Simulation summary

Lu$_{2}$NO (R$\bar{3}$m) by BEEF-vdW -> computed VBM–CBM gap 0.0 eV
Y$_{2}$PtIn (P4/mmm) by DFT-r2SCAN (remark: doubtful) -> mean carrier speed at the Fermi energy 4.478 10⁵ m/s
Ba4SeTe3 (Cmmm) by DFT-PBEsol -> static dielectric constant κ 14
HfTiSn2C4 (P3m1), -2% biaxial strain in the (11-20) plane by DFT-r2SCAN -> E$_{strain}$ 10.38 meV atom⁻¹, average in-plane stress (tensile positive) -5.351 GPa
Sc$_{3}$GaN$_{4}$ (Cmmm) by DFT-r2SCAN -> volume 11 Å³ per atom
Au$_{10}$InSn (C2/m) by vdW-DF3-opt2 -> density of states within about 0.4 eV of the Fermi energy 0.310 states/eV per atom
TiTaMoAl (F$\bar{4}$3m) by AM05 (remark: doubtful: it includes the strain energy of another functional's geometry) -> formation energy per atom -0.2 eV atom⁻¹
SnSi$_{2}$Ge$_{2}$ (Cm), at 1.5 GPa by DFT-PBEsol (remark: without LO-TO splitting) -> highest optical phonon frequency at Γ 405 cm^-1
GaAsSiO (P4/nmm), on the lattice of CrAsSiO by DFT-HSE06 -> computed VBM–CBM gap 0.0 eV
Nb$_{3}$B$_{2}$ (P4/mbm) by HISS -> computed VBM–CBM gap 0.0 eV [observed: band gap = 0 eV (metallic, no gap)]
In$_{3}$BP$_{4}$ (P$\bar{4}$m2) by DFT-PBEsol -> formation energy per atom 0.0 eV atom⁻¹
W$_{4}$VC$_{5}$ (P$\bar{6}$m2) by DFT-r2SCAN -> phonon-limited in-plane resistivity ρ$_{ab}$ at 300 K 27.23 micro-ohm cm, c-axis electron-phonon resistivity at 300 K 128.0 micro-ohm cm, electron-phonon coupling strength λ 0.430, electronic mean free path at T = 300 K 8.105 nm
La$_{2}$Au$_{2}$Zn$_{4}$InGa (C222) by SG4 -> density of states within about 0.4 eV of the Fermi energy 0.618 states/eV per atom
rubidium dichloroiodide (P6$_{3}$/mmc) by DFT-r2SCAN -> static dielectric constant κ 5
CaB2C2 (I4/mcm) by PET-OMAD-S (machine-learned potential) -> bulk modulus K 141 GPa
Ga$_{2}$Al$_{3}$P$_{5}$ (Imm2) by DFT-PBEsol -> bulk modulus K 86 GPa
PtLiAgSb (F-43m) by AM05 -> density of states within about 0.2 eV of the Fermi energy 0.281 states/eV per atom, mean carrier speed at the Fermi energy 8.616 10⁵ m/s
magnesium boron nitride (P4/mmm) by PET-OMat-S (machine-learned potential) (remark: without LO-TO splitting) -> highest optical phonon frequency at Γ 1720 cm^-1
BaZrAs$_{2}$O$_{8}$ (C2/m) by DFT-PBEsol -> bulk modulus K 49 GPa
InGaAl4P6 (P3m1) by DFT-PBEsol -> CBM effective mass 0.38 mₑ
Ti$_{2}$NiAl$_{3}$ (R$\bar{3}$m) by PET-OMat-S (machine-learned potential) -> C$_{44}$ 88.31 GPa, Poisson's ratio ν$_{H}$ in the Hill approximation 0.218, aggregate compressional wave velocity V$_{P}$ 7.484 km/s, transverse acoustic velocity v$_{T}$ in polycrystalline form 4.493 km/s, θ$_{D}$ from the mean sound velocity 600.4 K
CaLaPd2As2 (P-3m1), +1.2% uniaxial strain along [11-20] by HSE12s+SOC -> volume 22 Å³ per atom
InGaSTe (P-3m1), -1.5% biaxial strain in the (0001) plane by rVV10 -> lowest zone-center optical phonon frequency (negative if imaginary) 18.92 cm^-1
TaVPt$_{2}$Al$_{2}$ (P$\bar{4}$m2) by DFT-r2SCAN -> lowest zone-center optical phonon frequency (negative if imaginary) 116.9 cm^-1
ScCu$_{3}$Al$_{2}$O$_{6}$ (P$\bar{3}$m1) by DFT (LDA) -> computed lowest direct bandgap 2.002 eV
Ga2TaAsO8 (Cmmm), -2.4% biaxial strain in the (010) plane by DSH+SOC -> computed VBM–CBM gap 4.6 eV
NiAlP (F$\bar{4}$3m) by AM05 -> density of states within about 0.2 eV of the Fermi energy 0.182 states/eV per atom, mean carrier speed at the Fermi energy 4.877 10⁵ m/s, isotropic shear modulus μ (Hill approximation) 51.42 GPa, modulus of elasticity (Hill average) 138.3 GPa, C$_{11}$ 184.8 GPa, C$_{12}$ 131.0 GPa
In$_{2}$GaPSb$_{2}$ (P$\bar{4}$m2), on the lattice of In2GaAsSb2 by DFT-HSE06 -> computed VBM–CBM gap 0.2 eV
ZrPdP (P$\bar{6}$2m) by HISS -> density of states within about 0.2 eV of the Fermi energy 0.544 states/eV per atom
MgAl$_{3}$ (Pm$\bar{3}$m), on the lattice of MgGa3 by mBEEF -> computed VBM–CBM gap 0.0 eV
MgCN2 (Pnma) by DFT-PBEsol -> computed lowest direct bandgap 4.274 eV
RbSnInBr$_{4}$Cl$_{2}$ (C2) by DFT-r2SCAN -> average high-frequency dielectric constant 3.170, direction-averaged n(0) 1.780